PbC3 (lead carbide) (P-4m2), lattice parameters set to SnC3 values / DFT (PBEsol) / DOS within ~0.2 eV of EF: 0.038 states/eV per atom
ordered Hg1.5Cd1.5Sb2 (P-42m), at 6 gigapascals / DFT-LDA (remark: doubtful) / DOS within ~0.2 eV of EF: 0.296 states/eV per atom
CuHfN2 (copper hafnium nitride) (P3m1), uniaxial [0001] strain of -4.5% / rSCAN / DOS within ~0.2 eV of EF: 0.804 states/eV per atom / mean Fermi speed: 2.716 10⁵ m/s
ThSbTe (P4/nmm), under biaxial strain of +1% in the (001) plane / DFT-LDA / DOS within ~0.2 eV of EF: 0.459 states/eV per atom
Mn2FeCo intermetallic (Pmm2) / DFT-LDA (remark: doubtful) / DOS within ~0.2 eV of EF: 1.163 states/eV per atom / mean Fermi speed: 2.729 10⁵ m/s
TaRuN2 (tantalum ruthenium nitride) (P-6m2) / DFT (PBE) / DOS within ~0.2 eV of EF: 0.941 states/eV per atom / mean Fermi speed: 2.507 10⁵ m/s
CrTiN2 (chromium titanium nitride) (P6_3/mmc) / DFT (PBE) (remark: doubtful) / DOS within ~0.2 eV of EF: 0.384 states/eV per atom / spin polarization near the Fermi level: -11.68 %
CeHf3Si4 (cerium hafnium silicide) (Pm), +1% [100] uniaxial strain, lateral dimensions fixed / DFT (PBEsol) (remark: doubtful) / DOS within ~0.2 eV of EF: 0.677 states/eV per atom
Si2Ge5C (P3m1) / DFT (PBE) / DOS within ~0.2 eV of EF: 0.085 states/eV per atom
ordered TiSi0.5Ge0.5 (Pmmm), under +2.25% shear between [001] and [010] / DFT-LDA / DOS within ~0.2 eV of EF: 0.551 states/eV per atom / strain energy: -0.790 meV per atom / shear component of the stress tensor: -0.617 GPa
corundum V2O3 (R-3c), uniaxial [0001] strain of +2.4% / DFT (PBE) (remark: doubtful) / DOS within ~0.2 eV of EF: 0.261 states/eV per atom / spin polarization near the Fermi level: 6.02 %
Zr2V2WRe (C2/m) / WC / DOS within ~0.2 eV of EF: 0.806 states/eV per atom